Computed values

Task: estimate the r2SCAN with semicore states result for an In atom (bonded to 6 O at 2.05 to 2.32 Å) in amorphous ternary oxide containing indium and gallium in a mole ratio of 2 to 1 (sample 6, generated by quenching, no defect introduced) (remark: such values missed their lab check, which had only other elements; a learned potential made the glass; the sign means little, as η is near 1).
Answer: C_Q(¹¹⁵In) 302 MHz

Task: estimate the r2SCAN meta-GGA result for an In atom (neighbours O at 2.09, 2.18, 2.20, 2.22 and 2.33 Å; H at 1.81 Å; nearest metal Zn at 2.89 Å; 1.81 Å from the defect) at an O vacancy holding one H (charge +1; as H on metal; the missing O was bonded to 2 In and 1 Ga; nearest metals In at 2.0 Å, Ga at 2.0 Å, In at 2.1 Å, Ga at 3.2 Å and Zn at 3.6 Å) in In-Ga-Zn oxide (amorphous, 2:1:2 metal atomic ratio) (remark: such values missed their lab check, which had only other elements; a learned potential made the glass; includes a lasting rearrangement of the glass).
Answer: C_Q(¹¹⁵In) 243 MHz and EFG tensor asymmetry 0.34

Q: What does HSE06 on r2SCAN geometries give for an In atom (bonded to 7 O; to 6 O without the defect; 3.09 Å from the defect) at interstitial H (charge -1; as a hydroxyl; nearest metals Zn at 2.6 Å, In at 2.9 Å, In at 2.9 Å, Ga at 3.0 Å and In at 3.1 Å) in In-Ga-Zn oxide (amorphous, 3:1:1 metal atomic ratio) (remark: such values missed their lab check, which had only other elements; a learned potential made the glass; it may ionize in a larger cell; metals trap two of the electrons, and in HSE06 such forms are almost never as stable as charge +1)?
A: The C_Q(¹¹⁵In) is -225 MHz.

Task: estimate the LAK on r2SCAN geometries result for an In atom (bonded to 5 O; 3.45 Å from the defect) at an O vacancy (charge 0; the missing O was bonded to 3 In; nearest metals In at 1.5 Å, In at 2.2 Å, In at 2.6 Å, In at 3.5 Å and Zn at 3.5 Å) in In-Ga-Zn oxide (amorphous, 5:1:6 metal atomic ratio) (remark: such values missed their lab check, which had only other elements; a learned potential made the glass; includes a lasting rearrangement of the glass).
Answer: C_Q(¹¹⁵In) -116 MHz

Task: estimate the r2SCAN meta-GGA result for an In atom (bonded to 5 O; 2.78 Å from the defect) at interstitial H (charge -1; as H on metal; nearest metals Zn at 1.6 Å, Zn at 1.7 Å, In at 2.8 Å, Zn at 2.8 Å and Zn at 3.3 Å) in amorphous ternary oxide containing indium and zinc in a mole ratio of 1 to 2 (remark: such values missed their lab check, which had only other elements; a learned potential made the glass; usually not the lowest form at this charge).
Answer: C_Q(¹¹⁵In) 269 MHz and EFG tensor asymmetry 0.86

Q: What does LAK on r2SCAN geometries give for an In atom (bonded to 5 O and 1 H; to 5 O without the defect; 1.96 Å from the defect) at interstitial H (charge -1; as H on metal; nearest metals Ga at 1.8 Å, In at 2.0 Å, In at 2.1 Å, Ga at 3.0 Å and Ga at 3.6 Å) in amorphous ternary oxide containing indium and gallium in a mole ratio of 1 to 2 (remark: such values missed their lab check, which had only other elements; a learned potential made the glass; usually not the lowest form at this charge; the sign means little, as η is near 1)?
A: The C_Q(¹¹⁵In) is 215 MHz.

Q: What does r2SCAN meta-GGA give for an In atom (with a share of the trapped electrons; neighbours O at 2.14, 2.16, 2.17 and 2.28 Å; nearest metal In at 2.95 Å; 1.53 Å from the defect) at an O vacancy with one H 3.4 Å away (charge -1; as H on metal; the missing O was bonded to 2 In, 1 Ga and 1 Zn; the metals nearest to the vacant site are In at 1.5 Å, In at 1.8 Å, In at 2.6 Å, In at 2.8 Å and Ga at 3.4 Å) in In-Ga-Zn oxide (amorphous, 2:3:1 metal atomic ratio) (remark: such values missed their lab check, which had only other elements; a learned potential made the glass; metals trap two of the electrons, and in HSE06 such forms are almost never as stable as charge +1)?
A: The C_Q(¹¹⁵In) is -95 MHz and the EFG tensor asymmetry is 0.78.

Task: estimate the LAK on r2SCAN geometries result for an In atom (bonded to 5 O at 2.06 to 2.31 Å) in amorphous ternary oxide containing indium and zinc in a mole ratio of 1 to 1 (sample 5, generated by quenching, no defect introduced) (remark: such values missed their lab check, which had only other elements; a learned potential made the glass; the sign means little, as η is near 1).
Answer: C_Q(¹¹⁵In) 141 MHz

Task: estimate the HSE06 on r2SCAN geometries result for an In atom (bonded to 5 O; to 6 O without the defect; 2.23 Å from the defect) at an O vacancy (charge +2; the missing O was bonded to 3 In; nearest metals In at 1.9 Å, In at 2.2 Å, In at 2.5 Å, In at 3.0 Å and In at 3.2 Å) in amorphous ternary oxide containing indium and zinc in a mole ratio of 2 to 1 (remark: such values missed their lab check, which had only other elements; a learned potential made the glass).
Answer: C_Q(¹¹⁵In) 288 MHz

Q: What does LAK on r2SCAN geometries give for an In atom (bonded to 6 O at 2.12 to 2.23 Å) in In-Ga-Zn oxide (amorphous, 3:2:1 metal atomic ratio) (sample 5, generated by quenching, no defect introduced) (remark: such values missed their lab check, which had only other elements; a learned potential made the glass)?
A: The C_Q(¹¹⁵In) is 128 MHz.

Task: estimate the r2SCAN meta-GGA result for an In atom (bonded to 6 O; 3.90 Å from the defect) at interstitial H (charge -1; as a hydroxyl; nearest metals In at 2.6 Å, In at 2.6 Å, In at 2.9 Å, In at 3.2 Å and In at 3.5 Å) in amorphous ternary oxide containing indium and gallium in a mole ratio of 3 to 1 (remark: such values missed their lab check, which had only other elements; a learned potential made the glass; metals trap two of the electrons, and in HSE06 such forms are almost never as stable as charge +1).
Answer: C_Q(¹¹⁵In) 218 MHz and EFG tensor asymmetry 0.32

Q: What does r2SCAN with semicore states give for an In atom (bonded to 6 O at 2.09 to 2.30 Å) in In-Ga-Zn oxide (amorphous, 4:1:1 metal atomic ratio) (sample 5, generated by quenching, no defect introduced) (remark: such values missed their lab check, which had only other elements; a learned potential made the glass; the sign means little, as η is near 1)?
A: The C_Q(¹¹⁵In) is 182 MHz.

Task: estimate the LAK on r2SCAN geometries result for an In atom (bonded to 4 O at 2.06 to 2.16 Å) in amorphous In-Ga-Zn oxide (In:Ga:Zn = 1:1:2) (defect-free, quenched sample 8) (remark: such values missed their lab check, which had only other elements; a learned potential made the glass).
Answer: C_Q(¹¹⁵In) -248 MHz

Q: What does LAK on r2SCAN geometries give for an In atom (bonded to 5 O at 2.04 to 2.19 Å) in amorphous In-Ga-Zn oxide (In:Ga:Zn = 10:1:1) (defect-free, quenched sample 7) (remark: such values missed their lab check, which had only other elements; a learned potential made the glass)?
A: The C_Q(¹¹⁵In) is 275 MHz.

Task: estimate the LAK on r2SCAN geometries result for an In atom (bonded to 5 O; 2.38 Å from the defect) at an O vacancy (charge +2; the missing O was bonded to 4 In; nearest metals In at 2.4 Å, In at 2.4 Å, In at 2.6 Å, In at 2.7 Å and In at 3.6 Å) in amorphous ternary oxide containing indium and zinc in a mole ratio of 5 to 1 (remark: such values missed their lab check, which had only other elements; a learned potential made the glass; the sign means little, as η is near 1).
Answer: C_Q(¹¹⁵In) 240 MHz

Task: estimate the LAK on r2SCAN geometries result for an In atom (bonded to 5 O at 2.09 to 2.21 Å) in In-Ga-Zn oxide (amorphous, 5:1:3 metal atomic ratio) (sample 5, generated by quenching, no defect introduced) (remark: such values missed their lab check, which had only other elements; a learned potential made the glass).
Answer: C_Q(¹¹⁵In) 229 MHz

Task: estimate the r2SCAN with semicore states result for an In atom (bonded to 6 O at 2.06 to 2.42 Å) in amorphous ternary oxide containing indium and gallium in a mole ratio of 1 to 1 (sample 5, generated by quenching, no defect introduced) (remark: such values missed their lab check, which had only other elements; a learned potential made the glass).
Answer: C_Q(¹¹⁵In) -100 MHz

Q: What does LAK on r2SCAN geometries give for an In atom (bonded to 6 O; to 5 O without the defect; 2.67 Å from the defect) at interstitial H (charge +1; as a hydroxyl; nearest metals Zn at 2.4 Å, In at 2.5 Å, Zn at 2.7 Å, In at 2.7 Å and Ga at 3.0 Å) in In-Ga-Zn oxide (amorphous, 2:1:3 metal atomic ratio) (remark: such values missed their lab check, which had only other elements; a learned potential made the glass; includes a lasting rearrangement of the glass)?
A: The C_Q(¹¹⁵In) is -263 MHz.

Q: What does HSE06 on r2SCAN geometries give for an In atom (with a share of the trapped electrons; neighbours O at 2.15, 2.18, 2.33 and 2.50 Å; H at 2.40 Å; nearest metal Zn at 2.94 Å; 1.75 Å from the defect) at an O vacancy holding one H (charge -1; as H on metal; the missing O was bonded to 1 In and 3 Zn; nearest metals In at 1.7 Å, Zn at 1.9 Å, Zn at 2.0 Å, Zn at 2.2 Å and Zn at 3.1 Å) in amorphous ternary oxide containing indium and zinc in a mole ratio of 1 to 3 (remark: such values missed their lab check, which had only other elements; a learned potential made the glass; it may ionize in a larger cell; metals trap two of the electrons, and in HSE06 such forms are almost never as stable as charge +1)?
A: The C_Q(¹¹⁵In) is -302 MHz and the EFG tensor asymmetry is 0.52.

Q: What does LAK on r2SCAN geometries give for an In atom (bonded to 5 O; 3.99 Å from the defect) at an O vacancy (charge 0; the missing O was bonded to 1 In, 1 Ga and 1 Zn; nearest metals Ga at 1.7 Å, In at 1.8 Å, Zn at 1.9 Å, Ga at 3.7 Å and In at 4.0 Å) in In-Ga-Zn oxide (amorphous, 1:2:1 metal atomic ratio) (remark: such values missed their lab check, which had only other elements; a learned potential made the glass)?
A: The C_Q(¹¹⁵In) is -242 MHz.

Task: estimate the HSE06 on r2SCAN geometries result for an In atom (bonded to 5 O; 3.00 Å from the defect) at interstitial H (charge +1; as a hydroxyl; nearest metals In at 2.7 Å, In at 2.8 Å, In at 3.0 Å, Ga at 3.2 Å and Ga at 3.3 Å) in a-InGaZnO₄ at a low density of 5.53 g/cm³ (remark: such values missed their lab check, which had only other elements; a learned potential made the glass; includes a lasting rearrangement of the glass).
Answer: C_Q(¹¹⁵In) 286 MHz

Task: estimate the r2SCAN meta-GGA result for an In atom (with a share of the trapped electrons; neighbours O at 2.14, 2.19, 2.25 and 2.58 Å; H at 2.10 Å; nearest metal Ga at 2.63 Å; 1.72 Å from the defect) at an O vacancy holding one H (charge -1; as H on metal; the missing O was bonded to 1 In and 2 Ga; nearest metals In at 1.7 Å, Ga at 1.9 Å, Ga at 1.9 Å, Ga at 3.2 Å and Ga at 3.6 Å) in amorphous In-Ga-Zn oxide (In:Ga:Zn = 1:4:1) (remark: such values missed their lab check, which had only other elements; a learned potential made the glass; metals trap two of the electrons, and in HSE06 such forms are almost never as stable as charge +1).
Answer: C_Q(¹¹⁵In) 214 MHz and EFG tensor asymmetry 0.63

Task: estimate the r2SCAN with semicore states result for an In atom (bonded to 6 O at 2.07 to 2.23 Å) (the lower in coupling of 2 such) in In-Ga-Zn oxide (amorphous, 2:1:1 metal atomic ratio) (sample 8, generated by quenching, no defect introduced) (remark: such values missed their lab check, which had only other elements; a learned potential made the glass).
Answer: C_Q(¹¹⁵In) -156 MHz

Q: What does r2SCAN meta-GGA give for an In atom (bonded to 5 O; to 6 O without the defect; 3.57 Å from the defect) at an O vacancy (charge +2; the missing O was bonded to 3 Ga; nearest metals Ga at 1.9 Å, Ga at 2.1 Å, Ga at 2.4 Å, Ga at 3.3 Å and Ga at 3.3 Å) in amorphous In-Ga-Zn oxide (In:Ga:Zn = 1:3:2) (remark: such values missed their lab check, which had only other elements; a learned potential made the glass; includes a lasting rearrangement of the glass)?
A: The C_Q(¹¹⁵In) is -284 MHz and the EFG tensor asymmetry is 0.65.

Task: estimate the LAK on r2SCAN geometries result for an In atom (bonded to 6 O; to 5 O without the defect; 3.65 Å from the defect) at an O vacancy with one H 3.8 Å away (charge -1; as H on metal; the missing O was bonded to 3 In; the metals nearest to the vacant site are In at 1.8 Å, In at 1.9 Å, In at 2.2 Å, In at 3.5 Å and In at 3.5 Å) in amorphous form of In₂O₃ (remark: such values missed their lab check, which had only other elements; a learned potential made the glass; it may ionize in a larger cell; metals trap two of the electrons, and in HSE06 such forms are almost never as stable as charge +1).
Answer: C_Q(¹¹⁵In) -158 MHz

Q: What does r2SCAN meta-GGA give for an In atom (bonded to 6 O; 3.92 Å from the defect) at an O vacancy (charge +2; the missing O was bonded to 3 Ga; nearest metals Ga at 2.1 Å, Ga at 2.3 Å, Ga at 2.7 Å, Ga at 2.7 Å and Ga at 3.8 Å) in amorphous In-Ga oxide (In:Ga = 1:5) (remark: such values missed their lab check, which had only other elements; a learned potential made the glass)?
A: The C_Q(¹¹⁵In) is -206 MHz and the EFG tensor asymmetry is 0.21.